Simulation summary

PBEsol predicts that t-hafnium(IV) oxide ((001) biaxial strain, ε = +2%) has an average ε∞ of 5.016, a mean long-wavelength refractive index of 2.240 and an optical birefringence (extraordinary minus ordinary) of -0.158. Experiment gives unstrained HfO2 (phase not stated) an electronic permittivity of 4 (from refractive index squared) and a refractive index of 2.08 (at 480 nm). PBEsol gives orthorhombic SrTiO3 (strontium titanium trioxide) [Amm2] an average ε∞ of 6.234 and a mean long-wavelength refractive index of 2.497. Experimentally, SrTiO3 (cubic, Pm-3m) has a refractive index of 2.409 (at 589 nm, synthetic). Experimentally, SrTiO3 (perovskite, Pm-3m) has an electronic permittivity of 5.2.